Task: estimate the revPBE+D3(BJ) result for rhombohedral As8Te9 in R-3m.
Answer: density of states N(E) averaged over approximately EF ± 0.4 eV 0.187 states/eV per atom

Task: estimate the r2SCAN result for tetragonal Fe4CrB2Si in I4/mcm (at a pressure of 10 GPa).
Answer: density of states N(E) averaged over approximately EF ± 0.4 eV 0.622 states/eV per atom, spin polarization near the Fermi level -10.42 % and largest local spin magnetic moment μ_spin 1.894 μB

Q: What does PBE give for tetragonal Ni2Au in I4/mmm (AFM stacking of FM (110) layers) (remark: doubtful)?
A: The density of states N(E) averaged over approximately EF ± 0.4 eV is 1.455 states/eV per atom.

Q: What does TPSS give for orthorhombic VTi3O8 in Cmmm (+2.4% biaxial (001) strain at constant perpendicular cell length) (remark: doubtful)?
A: The density of states N(E) averaged over approximately EF ± 0.4 eV is 0.261 states/eV per atom and the spin polarization near the Fermi level is 92.55 %.

Q: What does PBEsol give for monoclinic Zr3HfSi4 in Pm?
A: The density of states N(E) averaged over approximately EF ± 0.4 eV is 0.289 states/eV per atom.

Q: What does LDA give for V2WMoS8 in Pmm2 (+0.75% biaxial strain in the (010) plane) (remark: doubtful)?
A: The density of states N(E) averaged over approximately EF ± 0.4 eV is 0.448 states/eV per atom.

Q: What does PBE give for trigonal Pb5HfC3Ge3 in P3m1 (at a pressure of 8 GPa)?
A: The density of states N(E) averaged over approximately EF ± 0.4 eV is 0.415 states/eV per atom.

Task: estimate the r2SCAN result for orthorhombic Zn6AuNi5 in Pmmm (+0.5% uniaxial deformation along [100]).
Answer: density of states N(E) averaged over approximately EF ± 0.4 eV 0.318 states/eV per atom